First-principles data

## bare Cu(111), ordered monolayer of the carboxylic acid C3H6O2 (R-COOH → RCOO* + ½ H2, R = ethyl), 3.64 molecules per nm², 1 per cell
BEEF-vdW on rev-vdW-DF2 geometries results
remark: not checked against measurements
reaction energy per molecule relative to the uncoated surface and gas-phase molecules (negative = favorable): -0.46 eV
work function Φ of the uncoated substrate: 4.98 eV

## bare (0001) surface of α-Al2O3, ordered monolayer of the amine C10H6F17N (R-NH2 → RNH2*, R = 1H,1H,2H,2H-perfluorodecyl), 2.04 molecules per nm², 2 per cell
r2SCAN+rVV10 on rev-vdW-DF2 geometries results
remark: not checked against measurements
reaction energy per molecule relative to the uncoated surface and gas-phase molecules (negative = favorable): -2.87 eV

## clean Co(0001) single-crystal surface, ordered monolayer of the amine C8H19N (R-NH2 → RNH2*, R = octyl), 5.44 molecules per nm², 2 per cell
rev-vdW-DF2 results
remark: not checked against measurements
reaction energy per molecule relative to the uncoated surface and gas-phase molecules (negative = favorable): -1.29 eV
SAM formation energy per area vs the unfunctionalized surface and gas-phase precursor (favorable when negative): -7.0 eV/nm²
work function Φ of the uncoated substrate: 5.23 eV

## bare W(110), ordered monolayer of the phosphonic acid C6H7O3P (R-PO(OH)2 → RPO3H* + ½ H2, R = phenyl), 4.04 molecules per nm², 2 per cell
rev-vdW-DF2 results
remark: not checked against measurements
reaction energy per molecule relative to the uncoated surface and gas-phase molecules (negative = favorable): -3.04 eV
SAM formation energy per area vs the unfunctionalized surface and gas-phase precursor (favorable when negative): -12.3 eV/nm²
work function Φ of the uncoated substrate: 5.07 eV

## clean Cu2O(111) surface, ordered monolayer of the phosphonic acid C12H24F3O3P (R-PO(OH)2 → RPO3H* + H*, R = 12,12,12-trifluorododecyl, H* on a surface anion), 3.23 molecules per nm², 1 per cell
BEEF-vdW on rev-vdW-DF2 geometries results
remark: not checked against measurements; a non-stoichiometric surface may be more stable; includes a rearrangement of the surface
reaction energy per molecule relative to the uncoated surface and gas-phase molecules (negative = favorable): -2.88 eV

## (-111) face of bare monoclinic ZrO2, ordered monolayer of the carboxylic acid C9H18O2 (R-COOH → RCOO* + H*, R = octyl, H* on a surface anion), 2.25 molecules per nm², 1 per cell
BEEF-vdW on rev-vdW-DF2 geometries results
remark: not checked against measurements
reaction energy per molecule relative to the uncoated surface and gas-phase molecules (negative = favorable): -2.27 eV

## TiO2(101) (anatase, clean surface), ordered monolayer of the thiol C11H24OS (R-SH → RS* + H*, R = 11-hydroxyundecyl, H* on a surface anion), 2.58 molecules per nm², 1 per cell
rev-vdW-DF2 results
remark: not checked against measurements; protons moved, so the layer isn't quite the equation's product
reaction energy per molecule relative to the uncoated surface and gas-phase molecules (negative = favorable): -1.73 eV
SAM formation energy per area vs the unfunctionalized surface and gas-phase precursor (favorable when negative): -4.5 eV/nm²

## clean Mo(110) single-crystal surface, ordered monolayer of the phosphonic acid C18H39O3P (R-PO(OH)2 → RPO3H* + ½ H2, R = octadecyl), 3.58 molecules per nm², 1 per cell
rev-vdW-DF2 results
remark: not checked against measurements
reaction energy per molecule relative to the uncoated surface and gas-phase molecules (negative = favorable): -4.12 eV
SAM formation energy per area vs the unfunctionalized surface and gas-phase precursor (favorable when negative): -14.7 eV/nm²
work function Φ of the uncoated substrate: 4.82 eV

## bare monoclinic WO3(001), ordered monolayer of the sulfonic acid C18H38O3S (R-SO3H → RSO3* + H*, R = octadecyl, H* on a surface anion), 1.84 molecules per nm², 1 per cell
optB88-vdW on rev-vdW-DF2 geometries results
remark: not checked against measurements; protons moved, so the layer isn't quite the equation's product
reaction energy per molecule relative to the uncoated surface and gas-phase molecules (negative = favorable): -3.29 eV

## clean Ag(111) single-crystal surface, ordered monolayer of the carboxylic acid C5H10O2 (R-COOH → RCOO* + ½ H2, R = butyl), 3.97 molecules per nm², 2 per cell
rev-vdW-DF2 results
remark: not checked against measurements
reaction energy per molecule relative to the uncoated surface and gas-phase molecules (negative = favorable): -0.56 eV
SAM formation energy per area vs the unfunctionalized surface and gas-phase precursor (favorable when negative): -2.2 eV/nm²
work function Φ of the uncoated substrate: 4.80 eV

## dimerized Si(100)-(2×1) with each dimer atom's dangling bond saturated by one H, ordered monolayer of the alkene C14H28 (Si-H* + R-CH=CH2 → Si-CH2CH2R*, R = dodecyl), 3.38 molecules per nm², 2 per cell
rev-vdW-DF2 results
remark: not checked against measurements
reaction energy per molecule relative to the uncoated surface and gas-phase molecules (negative = favorable): -2.39 eV
SAM formation energy per area vs the unfunctionalized surface and gas-phase precursor (favorable when negative): -8.1 eV/nm²

## bare TiN(100), ordered monolayer of the alkyne C10H18 (R-C≡CH → RCC* + ½ H2, R = octyl), 3.74 molecules per nm², 1 per cell
rev-vdW-DF2 results
remark: not checked against measurements
reaction energy per molecule relative to the uncoated surface and gas-phase molecules (negative = favorable): -0.90 eV
SAM formation energy per area vs the unfunctionalized surface and gas-phase precursor (favorable when negative): -3.4 eV/nm²
work function Φ of the uncoated substrate: 3.20 eV